Calculated properties

Q: What does PBEsol give for rhombohedral ordered Sc<sub>0.5</sub>In<sub>0.5</sub>N [R-3m] (biaxially strained by -3.6% in the (0001) plane, cell otherwise fixed) (remark: without LO-TO splitting)?
A: The highest optical phonon frequency at Γ is 642 cm^-1.

Task: estimate the PBE+D3 result for trigonal As<sub>2</sub>Mg<sub>3</sub>.
Answer: theoretical E<sub>gap</sub> 0.95 eV
Experiment gives As2Mg3 (cubic, Ia-3) a band gap of 2.6 eV.

Task: estimate the PBEsol result for Cd2Sn4S3Se3 [P2/m] (+2% biaxial strain in the (100) plane).
Answer: cell volume per atom 24.3 Å³ per atom

Q: What does PBE give for trigonal AlB<sub>5</sub>N<sub>6</sub> [P31m]?
A: The cell volume per atom is 6.7 Å³ per atom.

Q: What does PBE give for monoclinic CSi [Cm]?
A: The minimum first-shell distance around Si is 1.848 Å and the distance from Si to its farthest first-shell neighbor is 2.003 Å.

Q: What does PBE give for cubic Cd<sub>2</sub>CsF<sub>6</sub>Rb [Fm-3m] (uniaxial strain ε = -1% along [111])?
A: The lattice parameter along the a axis is 9.056 Å, the mass density is 4.983 g cm⁻³, the mean NN distance is 2.449 Å, the minimum first-shell distance around F is 2.264 Å, the distance from F to its farthest first-shell neighbor is 2.264 Å and the average lateral strain is 0.346 %.

Task: estimate the MACE-MPA-0 (machine-learned potential) result for a sheet of WMo2S6.
Answer: ΔE<sub>f</sub> -0.87 eV atom⁻¹

Q: What does PBEsol+D3(BJ) give for KSbN2O8 [R-3] (+3% biaxial strain in the (0001) plane, other dimensions held)?
A: The theoretical min. direct gap is 2.064 eV.

Task: estimate the LDA result for trigonal MoN<sub>2</sub>Zr [P-3m1].
Answer: DOS within ~0.2 eV of E<sub>F</sub> 0.316 states/eV per atom and mean Fermi speed 3.708 10⁵ m/s

Q: What does SevenNet-l3i5 (machine-learned potential) give for trigonal Mg<sub>2</sub>O<sub>3</sub>Zn [P-3m1]?
A: The cell volume per atom is 11.5 Å³ per atom.

Task: estimate the PBEsol result for cubic Pb<sub>3</sub>Y [Pm-3m].
Answer: compression modulus 57 GPa

Task: estimate the MACE-MPA-0 (machine-learned potential) result for trigonal N<sub>6</sub>Nb<sub>3</sub>TaV<sub>2</sub> [P3m1] ((0001) plane strained biaxially by +1.5%).
Answer: energy difference ΔE with respect to the unstrained lattice 9.093 meV atom⁻¹ and average in-plane normal stress (+ tensile, − compressive) 9.283 GPa